Meep, on r2SCAN gives tetragonal RhPd4 [I4/m, tetragonal] a wire-grid polarizer extinction ratio at 365 nm of 24.5 dB and a WGP transmittance at 365 nm of 71 %.
r2SCAN+rVV10 gives a (01-18)-oriented surface of rhombohedral CaY3In4 [R-3m, rhombohedral] a surface energy per unit area of 0.99 J/m2.
phonons at Γ and the response to a field (r2SCAN+rVV10) predicts that monoclinic AsS2 [P2_1, monoclinic] has an ε_static as supplied to AMSET of 10.3 and an effective phonon energy for polar optical scattering of 26 meV.
r²SCAN gives tetragonal MnAlSi [I4mm, tetragonal] an atomic volume of 11.9 Å^3/atom.